Simulation summary

Nb2SnC MAX phase in P63/mmc by DFT-r2SCAN -> colour CIELAB (L*) 73, colour CIELAB (a*) 4, colour CIELAB (b*) -1, colour CIELAB (C*) 5
Ca2AlGe in Amm2 by DFT-r2SCAN -> electrons per atom (filled shells, Al 3p) 2.8, band centre from the Fermi level (filled shells, Al 3p) -1.85 eV, electrons per atom (filled shells, Ge 4s) 1.5, band centre from the Fermi level (filled shells, Ge 4s) -8.24 eV, electrons per atom (filled shells, Ge 4p) 3.8, band centre from the Fermi level (filled shells, Ge 4p) -2.02 eV
YPdPtAg in Pmmm by DFT-r2SCAN -> plasma frequency 3.56 eV, rms Fermi velocity 6.92 ×10⁵ m/s, resistivity times mean free path 31.0 ×10⁻¹⁶ Ω m², lowest plasma frequency 3.40 eV, highest plasma frequency 3.71 eV, resistivity times mean free path along best axis 29.2 ×10⁻¹⁶ Ω m²
CaMn2F10 in C2 by DFT-HSE06 -> calculated band gap 4.02 eV